Calculated properties

We ran LAK on r2SCAN geometries on a Ga atom (neighbours O at 1.87, 1.88, 1.89 and 2.28 Å; H at 1.69 Å; nearest metal Ga at 2.83 Å; 1.69 Å from the defect) at an O vacancy holding one H (charge 0; as H on metal; the missing O was bonded to 3 Ga; nearest metals Ga at 1.7 Å, Ga at 2.0 Å, Ga at 2.2 Å, Ga at 3.0 Å and Ga at 3.4 Å) in Ga2O3 in the amorphous phase (remark: not checked against measurements; a learned potential made the glass; the isotropic part lacks core polarization; this form is never the stable one in HSE06) and found that its isotropic ⁶⁹Ga hyperfine coupling is 707 MHz, its principal ⁶⁹Ga hyperfine value (smallest in size) is 679 MHz, its principal ⁶⁹Ga hyperfine value (middle in size) is 682 MHz and its principal ⁶⁹Ga hyperfine value (largest in size) is 759 MHz.
When OH⁻ formation from MoO2(OH) by gas-phase DEA with loss of neutral MoO2 is calculated with ωB97M-V//ωB97X-D3(BJ) (remark: not checked against measurements), the thermochemical threshold energy at 0 K is 3.15 eV.